Simulation summary

1. rhombohedral Ba2Mg3Ga (#166): r2SCAN meta-GGA (remark: metallic, and in good metals electrons carry most of the heat) bulk over shear modulus 1.65, longitudinal sound speed 3.58 km/s, transverse sound speed 2.07 km/s, mean sound speed 2.30 km/s, Debye temperature 218 K, minimum lattice thermal conductivity 0.43 W/(m K)